(11-20)-oriented Ga4AlP5 surface (R3m), 7.6 Å thick
functional: LDA
electron affinity (EA): 4.5 eV

TiSn3Se8 (P2/m), two-dimensional crystal, 2 layers thick
functional: PBE+D3(BJ)
electron affinity (EA): 5.8 eV

MoSeTe (P21/m), sheet, 2 layers
functional: PBE+D3(BJ)
work function: 4.7 eV

In (Im-3m), (001) surface, 5.7 Å film
functional: revPBE
remark: doubtful: it includes the strain energy of another functional's geometry
γ_surf: 0.3 J m⁻²
experiment: In (I4/mmm): mean surface energy = 0.674 J/m² (high temperature, near melting point)

(11-20)-oriented NbMoN2 surface (P-6m2), 8.8 Å thick
functional: PBEsol
near-Fermi-level density of states (DOS, window half-width ≈ 0.2 eV): 0.400 states/eV per atom

Co2AlSi2 (P-3m1)
functional: PBE
unit-cell edge length a: 3.930 Å
lattice parameter c: 4.625 Å
calculated density: 5.396 g/cm^3
average nearest-neighbour interatomic distance: 2.290 Å
minimum atomic pair distance r_min: 2.265 Å

AlInN2 (R-3m), (11-20) surface, 7.6 Å film
functional: MACE-MPA-0 (machine-learned potential)
γ_surf: 1.5 J m⁻²

Mo3ReS8 (Pmm2), point defect As(S) (site 3 of 4), doped with 6.25% arsenic
functional: r2SCAN+D3(BJ)
remark: doubtful: the average over energy may be far from the value at the Fermi level itself, and can even change the other way
near-Fermi-level density of states (DOS, window half-width ≈ 0.4 eV): 0.265 states/eV per atom

WTiS2Se2 (Cm)
functional: PBE+D3(BJ)
atomic volume: 19 A^3/atom

(11-20)-oriented ZrSiC2 surface (P63mc), 5.0 Å thick
functional: PBE
work function: 3.5 eV

Ba2ZrTiO6 (Fm-3m), neutral point defect v(Zr), 40 atoms/cell
functional: PBE+U
remark: doubtful: the moment doesn't fit the electron count, so bands are partly filled on this k-mesh
total magnetic moment per cell: 3.338 μB
highest spin moment of any atom: 0.368 μB

TaW2, (001) film, about 14 Å thick ({110} on the underlying cubic axes), with Mo for the outermost W
functional: AM05
near-Fermi-level density of states (DOS, window half-width ≈ 0.2 eV): 0.610 states/eV per atom

SnGe2C3 (P3m1)
functional: r2SCAN0
calculated band gap: 2.9 eV

Li2GeSe2S (Cc)
functional: PBE
remark: doubtful
directionally averaged hole effective mass (harmonic mean): 1.374 m₀

hexagonal tantalum diboride, neutral point defect v(B), +0.75% biaxial strain in the (0001) plane, 24-atom supercell
functional: PBE
near-Fermi-level density of states (DOS, window half-width ≈ 0.4 eV): 0.268 states/eV per atom

NbAs2 (niobium diarsenide) (C2/m), (110) face, 9.3 Å thick
functional: PBEsol
work function: 5.0 eV